vacant C site near the interface of SiO2 on 4H-SiC(1-100), distance to interface 1: 5.6 Å, within 4H-SiC, site coordination: 4 Si / TASK (remark: one site in one model; the same calculation in HSE06 missed its lab check) / transition level above valence band of 4H-SiC (-1/-2) 2.40 eV